DFT results

CaAgCl3 (space group R3c) / r²SCAN+rVV10 / density 3.35 g/cm^3 / decomposition energy (negative if stable) 25 meV per atom / cohesive energy 3.79 eV per atom
Pd2ZnAl (space group Fm-3m) / r²SCAN / shear modulus μ 43 GPa / elastic modulus (E) 118 GPa
RbY7Te20 (space group P-1) / HSE / calculated Eg (direct) 0.34 eV
Ac3AlO6 (space group P21/c) / r²SCAN / formation energy per atom -3.39 eV per atom
Ca3Al3NbSi2O14 (space group P321) / HSE / magnetic moment 0.00 μ_B/atom
CaLaAsTe (space group R3m) / r²SCAN+rVV10 / cell volume per atom 30.8 Å³/atom
Ta2SbO6F3 (space group P6222) / a learned potential, on a structure that the potential relaxed and DFT didn't / V_MLIP (MLIP-relaxed geometry, not DFT-relaxed) 14.91 Å³/atom / E_f (MLIP energy and geometry, not DFT-relaxed) -2.705 eV per atom / machine-learned force field energy above the hull of competing phases (MLFF-optimised geometry, not optimised by DFT) 41 meV per atom
rock-salt baria / HSE / calculated Eg (direct) 3.32 eV / calculated band gap with SOC 3.28 eV [expt.: smallest direct gap = 3.98 eV (NaCl type, single crystal, 2 K, direct gap at X point), band gap = 4.0 eV (rocksalt)]
K3Cu3Sb2 (space group R-3m), neutral Cu vacancy, Cu-rich / r²SCAN / formation energy 0.45 eV
Ba3AuO4 (space group Pmma), temperature: 300 / self-consistent phonons (a learned potential corrected by r²SCAN+rVV10, on DFT's structure as the potential relaxed it when warm) / lowest static mode wavenumber in the superlattice at 300 K from SCPH using an r2SCAN-corrected machine-learned force field 30 cm-1 / lowest static phonon frequency among unit-cell-doubling modes at 300 K from SCPH using an r²SCAN-corrected interatomic potential 30 cm-1 / static frequency of the lowest Γ-point optical phonon at 300 K from SCPH with an r2SCAN-corrected potential 47 cm-1 / static frequency of the softest zone-centre optic mode, when that mode is polar, from SCPH at 300 K using an r²SCAN-corrected interatomic potential 47 cm-1 / σ^A (300 K, SCPH, r²SCAN-corrected MLIP, incl. zero-point motion) 0.21 / SCPH atomic volume at 300 K using an r2SCAN-corrected potential 19.12 Å³/atom
D011 nickel trialuminide / r²SCAN / bulk modulus K 126 GPa
brucite Mg(OH)2 (space group P-3m1), (0001) surface / r²SCAN+rVV10 / specific surface energy 0.30 J/m²
V2Pd2N (space group R-3m) / r²SCAN / density 8.86 g/cm^3 / decomposition energy (negative if stable) 49 meV per atom / cohesive energy 5.15 eV per atom / DOS(EF) 0.91 per eV per atom
Mg3PN (space group Pnma) / r²SCAN / density 2.72 g/cm^3 / decomposition energy (negative if stable) -21 meV per atom / cohesive energy 3.55 eV per atom
Ca3TeO6 (space group P21/c), (112) surface / r²SCAN / specific surface energy 1.34 J/m²
GeSi4H2 (space group P-3m1) / HSE / calculated E_gap 1.25 eV
AgMgGaTe3(111) surface (space group Cm) / r²SCAN+rVV10 / specific surface energy 0.45 J/m²
LiCa3GdPd11O16 (space group Cm) / r²SCANh / formation energy per atom -1.48 eV per atom
Mg2Cd15Al2Si6O32 (space group P-1) / r²SCAN / magnetic moment 0.00 μ_B/atom
Sc2VO5(100) surface (space group Cmc21) / r²SCAN+rVV10 / specific surface energy 1.00 J/m²
TaVO4 (space group P2/c) / r²SCAN+rVV10 / calculated E_gap 0.82 eV
Al2(B3O7)(OH) (space group Pnma) / r²SCAN (remark: with most of the surface rearranged) / crystal elongation from the Wulff construction 1.15 / ECS flatness 1.54 / percentage area of the main crystallographic form in the equilibrium habit 43 % / average surface energy of the equilibrium crystal shape 0.77 J/m² / sphericity of the Wulff shape 0.84
Li2Ag8Pb5Mg5S20 (space group I-4) / r²SCAN+rVV10 / bulk modulus K 70 GPa
Sr10PbBi4HfO24 (space group P-1), Na_{Sr} / r²SCAN, against HSE06's band edges / donor level below the CBM 1.46 eV / ionisation energy of the defect's deepest level with respect to the closer band edge 1.03 eV / acceptor energy level EA measured from the top of the valence band 1.03 eV